When Se substituting for Te (site 6 of 6) in Cd2ZnTe3 in P1 (1 in 12) is calculated with N12 (remark: doubtful: it includes the strain energy of another functional's geometry), the substitution energy E_sub is -0.3 eV.
When an Au atom occupying a Cu lattice site (AuCu) (site 2 of 3) in Ag-Cu compound AgCu5 in Cmmm (1/30 substitution) is calculated with r2SCAN+rVV10, the N(E) within ~0.4 eV of E_F is 0.281 states/eV per atom.
When a Ga atom occupying a Cd lattice site (GaCd) in K2CdAsH in P2_1/m (1/8 substitution) is calculated with PBEsol, the substitution energy E_sub is 0.5 eV.
We ran r2SCAN on the (11-20) surface of Y2NiAs2 in P63/mmc (4.0 Å film) and found that its average nearest-neighbor distance ⟨d_NN⟩ is 2.573 Å, its slab thickness d between the centres of the outermost atoms is 2.345 Å and its smallest interatomic separation is 2.387 Å.
We ran BLYP on the (100) surface of YTi2Al4 in I4/mmm (6.8 Å film) and found that its N(E) within ~0.2 eV of E_F is 1.199 states/eV per atom.
We ran r2SCAN on the neutral Mg vacancy (VMg) (site 3 of 4) in Ca-Mg-Ag compound Ca3Mg7Ag4 in C2/m (42 atoms per supercell) and found that its mean radial shift ⟨Δr⟩ of the defect's first neighbours (negative if inward) is -0.009 Å and its maximum host-atom displacement is 0.222 Å.
When the (100) surface of AgInS2 in Pmn21 (8.2 Å film) is calculated with BEEF-vdW, the conduction band minimum below the vacuum level is 4.8 eV.
When a (0001) surface slab of Nb-W compound Nb4W3 (t_film ≈ 13 Å, surface ∥ parent {111}_cubic, outermost W → Mo) is calculated with vdW-DF-cx (remark: doubtful), the N(E) within ~0.2 eV of E_F is 0.810 states/eV per atom.
When the (11-20) surface of Y2SnN in R-3m (5.2 Å film) is calculated with mBEEF (remark: doubtful: it includes the strain energy of another functional's geometry), the E_surf is 1.2 J m-2.
We ran HSE12 on the (100) face of Zr-Rh-Ga compound Zr4RhGa in I422 (16.6-Å-thick slab) and found that its computed bandgap is 0.0 eV.
We ran HSE06 on the (100) Ba2AgSbO6 surface in I4/m (8.4-Å-thick slab) and found that its E_surf is 1.0 J m-2.
We ran HSE12 on Nb4GeSe8 in P-1 and found that its N(E) within ~0.4 eV of E_F is 0.341 states/eV per atom.